DFT results

Formula & Space group & Case & Method & Remark & Result & experiment \\
\hline
TaW6 & Fmmm & (010) surface, 4.5 Å film & r²SCAN & doubtful & electronic density of states near the Fermi level (within about 0.2 eV) 1.023 states/eV per atom & - \\
orthorhombic ordered Hf$_{0.5}$Ti$_{0.5}$O$_{2}$ & Pmc2$_{1}$, #26 & - & WC & - & theoretical electronic band gap 2.87 eV & Hf0.5Ti0.5O2 (orthorhombic, Pbcn): optical gap = 3.42 eV (film, as deposited, indirect allowed transition, XPS Hf:Ti 0.48:0.52, optical absorption) \\
InGa2Al2As5 & Cm & neutral Ga vacancy (site 2 of 2), 30-atom cell & PBEsol & - & mean outward relaxation of the nearest neighbours around the defect -0.245 Å; largest displacement magnitude among host-lattice atoms 0.279 Å & - \\
NiCu & C2/m & (100) surface, 4.0 Å film & vdW-DF-C09 & - & magnetization M 0.18 Bohr magnetons per atom & - \\